Q: What does Boltzmann equation in r2SCAN give for ZnSb₂O₆ (zinc antimonate) (P4₂/mnm)?
A: The proportion of the phonon thermal conductivity due to interband tunnelling at 300 K in r2SCAN is 1.86 %, the κ_L,max/κ_L,min at 300 K (r2SCAN, BTE) is 1.05, the smallest eigenvalue of the κ_L tensor at 300 K (r2SCAN-BTE) is 19.05 W/m-K, the average frequency-normalised phonon broadening at 300 K at the r2SCAN level is 1.0 % and the isotropic average of the lattice thermal conductivity tensor at 300 K (Boltzmann transport, r2SCAN meta-GGA) is 19.38 W/m-K.

Task: estimate the Boltzmann equation in r2SCAN result for Ca₃UO₆ (tricalcium uranate) (R3̄).
Answer: proportion of the phonon thermal conductivity due to interband tunnelling at 300 K in r2SCAN 6.84 %, κ_L,max/κ_L,min at 300 K (r2SCAN, BTE) 1.05, smallest eigenvalue of the κ_L tensor at 300 K (r2SCAN-BTE) 6.00 W/m-K, average frequency-normalised phonon broadening at 300 K at the r2SCAN level 1.6 % and isotropic average of the lattice thermal conductivity tensor at 300 K (Boltzmann transport, r2SCAN meta-GGA) 6.20 W/m-K

Q: What does Boltzmann equation in r2SCAN give for ZnBe₂Te₃ (Cc)?
A: The proportion of the phonon thermal conductivity due to interband tunnelling at 300 K in r2SCAN is 0.58 %, the κ_L,max/κ_L,min at 300 K (r2SCAN, BTE) is 1.16, the smallest eigenvalue of the κ_L tensor at 300 K (r2SCAN-BTE) is 16.06 W/m-K, the average frequency-normalised phonon broadening at 300 K at the r2SCAN level is 0.5 % and the isotropic average of the lattice thermal conductivity tensor at 300 K (Boltzmann transport, r2SCAN meta-GGA) is 17.47 W/m-K.

Q: What does Boltzmann equation in r2SCAN give for Cu₂Ga₂SeS₃ (C2)?
A: The proportion of the phonon thermal conductivity due to interband tunnelling at 300 K in r2SCAN is 1.37 %, the κ_L,max/κ_L,min at 300 K (r2SCAN, BTE) is 1.15, the smallest eigenvalue of the κ_L tensor at 300 K (r2SCAN-BTE) is 8.55 W/m-K, the average frequency-normalised phonon broadening at 300 K at the r2SCAN level is 2.5 % and the isotropic average of the lattice thermal conductivity tensor at 300 K (Boltzmann transport, r2SCAN meta-GGA) is 9.21 W/m-K.

Task: estimate the Boltzmann equation in r2SCAN result for Y2MnO4(AsO4) (I-4m2).
Answer: proportion of the phonon thermal conductivity due to interband tunnelling at 300 K in r2SCAN 3.63 % and average frequency-normalised phonon broadening at 300 K at the r2SCAN level 1.5 %

Task: estimate the Boltzmann equation in r2SCAN result for stannite-type copper magnesium tin sulfide.
Answer: proportion of the phonon thermal conductivity due to interband tunnelling at 300 K in r2SCAN 2.47 %, κ_L,max/κ_L,min at 300 K (r2SCAN, BTE) 1.12, smallest eigenvalue of the κ_L tensor at 300 K (r2SCAN-BTE) 5.37 W/m-K, average frequency-normalised phonon broadening at 300 K at the r2SCAN level 3.4 % and isotropic average of the lattice thermal conductivity tensor at 300 K (Boltzmann transport, r2SCAN meta-GGA) 5.80 W/m-K

Q: What does Boltzmann equation in r2SCAN give for Ca₂SiO₄ (dicalcium silicate) (Imma)?
A: The proportion of the phonon thermal conductivity due to interband tunnelling at 300 K in r2SCAN is 10.77 %, the κ_L,max/κ_L,min at 300 K (r2SCAN, BTE) is 1.51, the smallest eigenvalue of the κ_L tensor at 300 K (r2SCAN-BTE) is 5.19 W/m-K, the average frequency-normalised phonon broadening at 300 K at the r2SCAN level is 1.7 % and the isotropic average of the lattice thermal conductivity tensor at 300 K (Boltzmann transport, r2SCAN meta-GGA) is 6.26 W/m-K.

Q: What does Boltzmann equation in r2SCAN give for Sr(N₃)₂ (strontium azide) (Fddd)?
A: The proportion of the phonon thermal conductivity due to interband tunnelling at 300 K in r2SCAN is 25.1 %, the κ_L,max/κ_L,min at 300 K (r2SCAN, BTE) is 1.51, the smallest eigenvalue of the κ_L tensor at 300 K (r2SCAN-BTE) is 1.24 W/m-K, the average frequency-normalised phonon broadening at 300 K at the r2SCAN level is 7.7 % and the isotropic average of the lattice thermal conductivity tensor at 300 K (Boltzmann transport, r2SCAN meta-GGA) is 1.57 W/m-K.

Task: estimate the Boltzmann equation in r2SCAN result for Mn₃WO₆ (R3̄).
Answer: proportion of the phonon thermal conductivity due to interband tunnelling at 300 K in r2SCAN 37.11 % and average frequency-normalised phonon broadening at 300 K at the r2SCAN level 6.9 %

Task: estimate the Boltzmann equation in r2SCAN result for ScInO₃ (P6₃cm).
Answer: proportion of the phonon thermal conductivity due to interband tunnelling at 300 K in r2SCAN 24.97 %, κ_L,max/κ_L,min at 300 K (r2SCAN, BTE) 1.63, smallest eigenvalue of the κ_L tensor at 300 K (r2SCAN-BTE) 2.25 W/m-K, average frequency-normalised phonon broadening at 300 K at the r2SCAN level 5.1 % and isotropic average of the lattice thermal conductivity tensor at 300 K (Boltzmann transport, r2SCAN meta-GGA) 2.72 W/m-K

Task: estimate the Boltzmann equation in r2SCAN result for Zn₄Ge₂O₇(O₃) (Imm2).
Answer: proportion of the phonon thermal conductivity due to interband tunnelling at 300 K in r2SCAN 5.28 %, κ_L,max/κ_L,min at 300 K (r2SCAN, BTE) 1.32, smallest eigenvalue of the κ_L tensor at 300 K (r2SCAN-BTE) 4.52 W/m-K, average frequency-normalised phonon broadening at 300 K at the r2SCAN level 2.5 % and isotropic average of the lattice thermal conductivity tensor at 300 K (Boltzmann transport, r2SCAN meta-GGA) 5.08 W/m-K

Task: estimate the Boltzmann equation in r2SCAN result for ScAl₃N₄ (Cm).
Answer: proportion of the phonon thermal conductivity due to interband tunnelling at 300 K in r2SCAN 0.15 %, κ_L,max/κ_L,min at 300 K (r2SCAN, BTE) 1.54, smallest eigenvalue of the κ_L tensor at 300 K (r2SCAN-BTE) 70.09 W/m-K, average frequency-normalised phonon broadening at 300 K at the r2SCAN level 0.3 % and isotropic average of the lattice thermal conductivity tensor at 300 K (Boltzmann transport, r2SCAN meta-GGA) 84.65 W/m-K

Q: What does Boltzmann equation in r2SCAN give for Cu₂SiTe₂Se (Cmc2₁)?
A: The proportion of the phonon thermal conductivity due to interband tunnelling at 300 K in r2SCAN is 1.92 %, the κ_L,max/κ_L,min at 300 K (r2SCAN, BTE) is 1.07, the smallest eigenvalue of the κ_L tensor at 300 K (r2SCAN-BTE) is 4.82 W/m-K, the average frequency-normalised phonon broadening at 300 K at the r2SCAN level is 1.5 % and the isotropic average of the lattice thermal conductivity tensor at 300 K (Boltzmann transport, r2SCAN meta-GGA) is 4.97 W/m-K.

Q: What does Boltzmann equation in r2SCAN give for CsGdBeTe₃ (Cmcm)?
A: The proportion of the phonon thermal conductivity due to interband tunnelling at 300 K in r2SCAN is 11.11 % and the average frequency-normalised phonon broadening at 300 K at the r2SCAN level is 5.4 %.

Task: estimate the Boltzmann equation in r2SCAN result for Ca₂ZrO₄ (Pbam).
Answer: proportion of the phonon thermal conductivity due to interband tunnelling at 300 K in r2SCAN 5.11 %, κ_L,max/κ_L,min at 300 K (r2SCAN, BTE) 2.07, smallest eigenvalue of the κ_L tensor at 300 K (r2SCAN-BTE) 6.44 W/m-K, average frequency-normalised phonon broadening at 300 K at the r2SCAN level 2.0 % and isotropic average of the lattice thermal conductivity tensor at 300 K (Boltzmann transport, r2SCAN meta-GGA) 8.86 W/m-K

Q: What does Boltzmann equation in r2SCAN give for stannite-type Ag₂FeSnS₄?
A: The proportion of the phonon thermal conductivity due to interband tunnelling at 300 K in r2SCAN is 9.31 % and the average frequency-normalised phonon broadening at 300 K at the r2SCAN level is 3.8 %.